DFT results

1. amorphous In-Ga-Zn oxide (In:Ga:Zn = 3:1:1), In atom (with a share of the trapped electrons; neighbours O at 2.14, 2.14 and 2.17 Å; nearest metal Ga at 2.65 Å; 1.52 Å from the defect) at an O vacancy (charge 0; the missing O was bonded to 1 In and 2 Ga; nearest metals In at 1.5 Å, Ga at 1.6 Å, Ga at 2.4 Å, Zn at 2.7 Å and In at 3.4 Å): HSE06 on r²SCAN geometries (remark: such values missed their lab check, which had only other elements; a learned potential made the glass) quadrupole coupling C_Q of ¹¹⁵In -390 MHz, field-gradient asymmetry η 0.71